Computed values

We ran DFT (PBEsol) on the band of the antisymmetric Si-H stretch of SiH2 bonded to Cl and Si (one mode per cell) at the reacting site after the step SiH2Cl2(g) → SiH2Cl* + Cl* (at an adatom and the nearest rest atom (bare Si and bare Si)) on clean Si(111)-2×2 with adatoms (in-plane cell area of 1.5 nm²) (remark: the product may have lower forms) and found that its mean bond length ⟨r⟩ of the stretching bonds is 1.498 Å. We ran rev-vdW-DF2 on the band of the O-H stretch of weakly hydrogen-bonded OH bonded to Si (the lower in wavenumber of 2 such; one mode per cell) at the reacting site before the step Hf-O-H* + HfCl4 → Hf-O-HfCl3* + HCl (earlier: HfCl4 binds at O-H and loses Cl as HCl, then H2O replaces the grafted group's Cl with OH, releasing HCl (three times)) on (101) surface of α-cristobalite SiO2 with 4.9 Q³ silanols/nm² (in-plane cell area of 1.6 nm²) and found that its mean bond length ⟨r⟩ of the stretching bonds is 0.981 Å.